* Ca4Zr3PbO12 in #229: r²SCAN+rVV10 harmonic mean of the directional hole effective masses 1.286 m_0
* CsSnCO3F in #187: GGA-PBEsol harmonic mean of the directional hole effective masses 0.570 m_0
* MgY2ZrN4 in #121: r²SCAN+D3(BJ)-ATM harmonic mean of the directional hole effective masses 1.433 m_0
* MgHg3Se2Te2 in #35: r²SCAN (remark: doubtful: the gap is so narrow that the bands may be inverted) harmonic mean of the directional hole effective masses 0.108 m_0
* BiGaWO6 in #149: HLE17 harmonic mean of the directional hole effective masses 0.638 m_0
* NaVCl6 in R-3: GGA-PBEsol (remark: doubtful) harmonic mean of the directional hole effective masses 2.157 m_0
* TaPtIn in #216: r²SCAN harmonic mean of the directional hole effective masses 0.274 m_0
* BaTa2O6 (barium metatantalate) in #162: TASK harmonic mean of the directional hole effective masses 1.164 m_0
* InAl2S3 in #12: MGGAC harmonic mean of the directional hole effective masses 1.520 m_0
* Cs2SrCd2S4 in #12: DFT-LDA harmonic mean of the directional hole effective masses 0.853 m_0
* HfZrSn2S8 in #8: r²SCAN+D3(BJ)+SOC (remark: doubtful) harmonic mean of the directional hole effective masses 0.953 m_0
* BaOCl in #12: r²SCAN+rVV10 harmonic mean of the directional hole effective masses 6.263 m_0
* chalcopyrite CdSiSb2: TASK harmonic mean of the directional hole effective masses 0.126 m_0
* BaMgTe2 in #166: WC harmonic mean of the directional hole effective masses 0.286 m_0
* KNaIn2I2Br2 in #10: TASK harmonic mean of the directional hole effective masses 1.012 m_0
* Ag2HgZrTe4 in #121: N12 (remark: doubtful: the gap is so narrow that the bands may be inverted) harmonic mean of the directional hole effective masses 0.712 m_0
* ZrIrSb in F-43m: AK13 harmonic mean of the directional hole effective masses 0.351 m_0
* Bi2InTe4Cl in #12: GGA-PBEsol (remark: doubtful) harmonic mean of the directional hole effective masses 0.270 m_0
* InBi3Sb4O12 in #1: r²SCAN harmonic mean of the directional hole effective masses 2.091 m_0, ω_max(Γ) of the simulation cell 698.3 cm-1
* Na3InI2Cl4 in #2: r²SCAN (remark: doubtful) harmonic mean of the directional hole effective masses 4.016 m_0
* Rb2KIrBr6 in Fm-3m: AM05 harmonic mean of the directional hole effective masses 2.434 m_0, stiffness matrix element C11 35.10 GPa, stiffness matrix element C12 4.88 GPa, stiffness matrix element C44 -1.53 GPa, ω_max(Γ) of the simulation cell 226.2 cm-1
* KNaLiSb in #160: r²SCAN (remark: doubtful) harmonic mean of the directional hole effective masses 0.541 m_0
* AlIn3Ga2As2P4 in #5: GGA-PBEsol harmonic mean of the directional hole effective masses 0.154 m_0, Voigt–Reuss–Hill shear modulus 36.72 GPa, E_VRH 93.92 GPa, ω_max(Γ) of the simulation cell 402.8 cm-1, mixing energy relative to In2GaAsP2 and Al2GaAsP2 in the I-4m2 structure 1.947 meV per atom, ν_VRH 0.279
* Ca2LaTaO6 in #12: GGA-PBEsol harmonic mean of the directional hole effective masses 2.181 m_0, Voigt–Reuss–Hill shear modulus 52.30 GPa, E_VRH 139.4 GPa, ν_VRH 0.332, longitudinal acoustic velocity (polycrystalline average) 5.966 km/s